CaBa2O3 (C2/c, #15), +3.6% shear strain between [001] and [010] by r2SCAN+D4 -> lowest zone-center optical phonon frequency (negative if imaginary) 45.24 cm⁻¹, mean electronic dielectric constant ε∞ 3.725, orientationally averaged refractive index in the long-wavelength limit 1.930
Al5PtCo4 (P4/mmm, #123), +3.38% shear strain between [110] and [001] by MACE-MPA-0 (machine-learned potential) -> lowest zone-center optical phonon frequency (negative if imaginary) 65.99 cm⁻¹
ScRb3Cl6 (R-3, #148) by revM11 -> calculated electronic band gap 10.7 eV
Hf2S (P-3m1, #164) by PET-OMAD-S (machine-learned potential) -> V/N 19 Å^3/atom
CdCaOTe (P63mc, #186) by AM05 -> hole conductivity effective mass (directional harmonic mean) 0.263 m0
Hg3ZnSTe3 (Amm2) by GGA-PBEsol -> V/N 30 Å^3/atom
Cu3Zn (Fm-3m, #225) by MS-PBEl -> V/N 12 Å^3/atom
GaScLi2Te4 (I-4, #82) by PET-OMat-S (machine-learned potential) -> elastic modulus C44 11.24 GPa, νH 0.352, polycrystalline P-wave velocity 2.941 km s⁻¹, S-wave velocity of the polycrystalline material 1.405 km s⁻¹, Debye temperature ΘD from the average sound velocity 147.2 K
ReWS3Te (P3m1, #156) by HISS -> average DOS within approximately ±0.2 eV of the Fermi level 0.342 states/eV per atom
Sb2AsS2 (C2/m, #12), at 2 GPa by r2SCAN+D3(BJ) (remark: without LO-TO splitting) -> highest Γ-point phonon frequency 333 cm⁻¹
CuZnSc4Mg4 (Cmmm, #65) by GGA-PBEsol -> E_form -0.1 eV atom⁻¹
ordered Cd0.2Hg0.6Zn0.2Te (Imm2, #44), at 2 GPa by r2SCAN+rVV10 -> calculated lowest direct band-gap energy E_dir 0.321 eV
1T-TaS2 by LDA (VWN) -> average DOS within approximately ±0.2 eV of the Fermi level 0.544 states/eV per atom, Fermi-surface average of vF 4.961 10⁵ m/s
AgV (P4/nmm, #129) by GGA-PBEsol -> V/N 15 Å^3/atom
GeF4 (I-43m, #217) by r2SCAN+rVV10+SOC -> calculated lowest direct band-gap energy E_dir 6.664 eV
KAg2PTe4 (I-42m) by HSE -> calculated electronic band gap 0.9 eV